DFT results

CdAuKSe2 in P-1, No. 2; PBEsol; calculated largest energy gap near the Fermi level 1.661 eV; calculated HOMO-LUMO gap 1.661 eV
Zr3ScS in Pm-3m, No. 221; r²SCAN; incompressibility 107 GPa
Co5Ir in P-62m, No. 189, Co-site Zn (Zn_Co) (next to 9 Co and 3 Ir), 1 out of 30; N12 (remark: doubtful: it includes the strain energy of another functional's geometry); ΔE_sub -0.1 eV
In4Pd5Zr in P4/mmm, No. 123, (1 0 1) surface, d_slab = 13.0 Å; HSE06; electronic DOS in a window of about ±0.2 eV centered on the Fermi energy 0.359 states/eV per atom